When RbPb2VCl8 [P2/m] is calculated with DFT-HSE06, the calculated E_g is 2.86 eV.
We ran DFT-HSE06 on Ca2Mn2O5 [Ima2] and found that its calculated single-spin-channel band gap is 4.21 eV.